| Compound | Symmetry | System | Method | Specific surface energy [J/m2] |
|---|---|---|---|---|
| Cs2LaF5 | Pnma | (011) surface, another cut | r2SCAN | 0.34 |